Computed values

## SiGeC2 in P-4m2
PBE0 results
calculated VBM–CBM gap: 3.2 eV